Q: What does DFT-PBE give for a (100)-oriented surface of ordered PtGe0.5Si0.5 (space group Pmn21) (3.6-Å-thick slab)?
A: The DOS within ~0.2 eV of EF is 0.495 states/eV per atom.

Q: What does MS2 give for a (10-10)-oriented surface of C14 ZrAl2 (9.2-Å-thick slab)?
A: The DOS within ~0.2 eV of EF is 0.542 states/eV per atom.

Task: estimate the DFT-PBEsol result for a (110)-oriented surface of Heusler VCo2Al (4.0-Å-thick slab).
Answer: DOS within ~0.2 eV of EF 1.232 states/eV per atom and maximum local spin moment 0.000 Bohr magnetons

Q: What does DFT-PBEsol give for Ir2Pd (space group I4/mmm)?
A: The DOS within ~0.2 eV of EF is 1.336 states/eV per atom and the average Fermi velocity is 3.828 10⁵ m/s.

Q: What does DFT-PBEsol give for a (100)-oriented surface of tetragonal MoO2 (4.6-Å-thick slab)?
A: The DOS within ~0.2 eV of EF is 0.735 states/eV per atom and the spin polarisation near the Fermi level is -20.44 %.

Q: What does PBE+D3(BJ) give for a sheet of SnMoS4 (space group Cm) (2 layers)?
A: The DOS within ~0.2 eV of EF is 0.335 states/eV per atom.

Q: What does DFT-PBE give for a (11-20)-oriented surface of L11 NiCu (3.7-Å-thick slab)?
A: The DOS within ~0.2 eV of EF is 1.605 states/eV per atom.

Q: What does DFT-PBE give for a (10-10) film of Nb2C (about 8 Å thick, with Ta for the outermost Nb)?
A: The DOS within ~0.2 eV of EF is 0.927 states/eV per atom.

Task: estimate the DFT-PBE result for a (100)-oriented surface of Sn (space group Imma) (14.4-Å-thick slab) (remark: doubtful: the k-mesh, or the interpolation on it, may be too coarse).
Answer: DOS within ~0.2 eV of EF 0.630 states/eV per atom

Task: estimate the r2SCAN+D4 result for Ga2NP (space group P3m1).
Answer: DOS within ~0.2 eV of EF 0.061 states/eV per atom

Task: estimate the DFT-r2SCAN result for CoPtAl2 (space group Pmc21).
Answer: DOS within ~0.2 eV of EF 0.549 states/eV per atom

Q: What does DFT (LDA) give for a (110)-oriented surface of CsCl-type MnRh (4.2-Å-thick slab)?
A: The DOS within ~0.2 eV of EF is 1.374 states/eV per atom, the spin polarisation near the Fermi level is 48.67 % and the maximum local spin moment is 3.308 Bohr magnetons.

Task: estimate the DFT (LDA) result for a (11-20)-oriented surface of YAl2Ge2 (space group P-3m1) (4.2-Å-thick slab).
Answer: DOS within ~0.2 eV of EF 0.474 states/eV per atom

Task: estimate the BLYP result for a (001)-oriented surface of rock-salt ScC (9.3-Å-thick slab).
Answer: DOS within ~0.2 eV of EF 0.816 states/eV per atom

Task: estimate the DFT-PBEsol result for the (100) surface of Ti3Cr2N5 (space group C2/m) (8.4 Å film).
Answer: DOS within ~0.2 eV of EF 0.553 states/eV per atom, spin polarisation near the Fermi level 28.00 % and maximum local spin moment 1.745 Bohr magnetons

Q: What does DFT-r2SCAN give for a (100)-oriented surface of CaMnSn (space group P4/nmm) (6.7-Å-thick slab) (remark: not the ground state)?
A: The DOS within ~0.2 eV of EF is 0.674 states/eV per atom, the spin polarisation near the Fermi level is -25.43 % and the maximum local spin moment is 3.830 Bohr magnetons.

Q: What does DFT-r2SCAN give for a (100)-oriented surface of NbWO4 (space group Cmmm) (3.5-Å-thick slab)?
A: The DOS within ~0.2 eV of EF is 0.555 states/eV per atom.

Q: What does PBE+rVV10L give for MgAl (space group R-3m)?
A: The DOS within ~0.2 eV of EF is 0.416 states/eV per atom and the average Fermi velocity is 12.04 10⁵ m/s.

Q: What does DFT-PBEsol give for a (11-20)-oriented surface of NaMoO2 (space group R-3m) (4.2-Å-thick slab)?
A: The DOS within ~0.2 eV of EF is 0.611 states/eV per atom.

Q: What does r2SCAN+SOC give for a (010)-oriented surface of WMo2AlN4 (space group Cm) (7.7-Å-thick slab)?
A: The DOS within ~0.2 eV of EF is 0.349 states/eV per atom.

Task: estimate the rVV10 result for a (110)-oriented surface of Mo2Cr (space group I4/mmm) (8.7-Å-thick slab) (remark: doubtful).
Answer: DOS within ~0.2 eV of EF 1.042 states/eV per atom

Q: What does rev-vdW-DF2 give for MnFeSe2 (space group P-4m2)?
A: The DOS within ~0.2 eV of EF is 0.875 states/eV per atom, the average Fermi velocity is 2.354 10⁵ m/s, the spin polarisation near the Fermi level is 6.69 % and the maximum local spin moment is 1.647 Bohr magnetons.

Task: estimate the DFT-PBE result for a (001)-oriented surface of Co2Si-type Ni2Ge (7.3-Å-thick slab).
Answer: DOS within ~0.2 eV of EF 0.612 states/eV per atom

Q: What does DFT-PBEsol give for a (100) film of Pd2GaSb (about 7 Å thick (on the ordered crystal's own axes), with As for the outermost Sb)?
A: The DOS within ~0.2 eV of EF is 0.490 states/eV per atom.